lone Pt ad-atom on Ta(100) by transition-state theory on PBEsol with r²SCAN+rVV10's prefactor (remark: the same calculation in r2SCAN+rVV10 missed its lab check on barriers; the prefactor is assumed, and may be tenfold off) => kex per path, adatom ↔ surface atom (T = 25 °C) 1.3e-20 s⁻¹, kex per path, adatom ↔ surface atom (T = 100 °C) 3.9e-14 s⁻¹, kex per path, adatom ↔ surface atom (T = 250 °C) 9.2e-07 s⁻¹, kex per path, adatom ↔ surface atom (T = 400 °C) 0.011 s⁻¹
a single Nb adatom on Zr(0001) by transition-state theory on RPBE with PBEsol's prefactor (remark: the same calculation in r2SCAN+rVV10 missed its lab check on barriers; probably depends on the cell's size; the program warned about an electronic state; the slab's magnetism may be an artefact; the prefactor is assumed, and may be tenfold off) => kex per path, adatom ↔ surface atom (T = 25 °C) 0.21 s⁻¹, kex per path, adatom ↔ surface atom (T = 100 °C) 75 s⁻¹, kex per path, adatom ↔ surface atom (T = 250 °C) 63000 s⁻¹, kex per path, adatom ↔ surface atom (T = 400 °C) 2.6e+06 s⁻¹
single Co adatom on Cu(111) with Mo in a quarter of its top layer by transition-state theory on RPBE with PBEsol's prefactor (remark: not checked against measurements; functionals disagree on its spin; the added element's arrangement is assumed; the prefactor is assumed, and may be tenfold off) => kex per path, adatom ↔ surface atom (T = 25 °C) 43 s⁻¹, kex per path, adatom ↔ surface atom (T = 100 °C) 6300 s⁻¹, kex per path, adatom ↔ surface atom (T = 250 °C) 1.9e+06 s⁻¹, kex per path, adatom ↔ surface atom (T = 400 °C) 4.3e+07 s⁻¹
single W adatom on Mo(110) with Cu in a quarter of its top layer by transition-state theory on r²SCAN+rVV10 (remark: not checked against measurements; the added element's arrangement is assumed; the prefactor is assumed, and may be tenfold off) => kex per path, adatom ↔ surface atom (T = 25 °C) 1.8e-07 s⁻¹, kex per path, adatom ↔ surface atom (T = 100 °C) 0.0012 s⁻¹, kex per path, adatom ↔ surface atom (T = 250 °C) 29 s⁻¹, kex per path, adatom ↔ surface atom (T = 400 °C) 7700 s⁻¹
single Cu adatom on Al(111) with W in a quarter of its top layer by transition-state theory on r²SCAN+rVV10 (remark: not checked against measurements; the adatom is metastable, as it's lower once it enters or rearranges the surface; the added element's arrangement is assumed; the prefactor is assumed, and may be tenfold off) => kex per path, adatom ↔ surface atom (T = 25 °C) 1.2e+08 s⁻¹, kex per path, adatom ↔ surface atom (T = 100 °C) 8.5e+08 s⁻¹, kex per path, adatom ↔ surface atom (T = 250 °C) 7.8e+09 s⁻¹, kex per path, adatom ↔ surface atom (T = 400 °C) 2.6e+10 s⁻¹
lone Pd ad-atom on Ag(100) by transition-state theory on r²SCAN+rVV10 (remark: this method missed its lab check on barriers; the prefactor is assumed, and may be tenfold off) => kex per path, adatom ↔ surface atom (T = 25 °C) 160 s⁻¹, kex per path, adatom ↔ surface atom (T = 100 °C) 18000 s⁻¹, kex per path, adatom ↔ surface atom (T = 250 °C) 4.2e+06 s⁻¹, kex per path, adatom ↔ surface atom (T = 400 °C) 8.5e+07 s⁻¹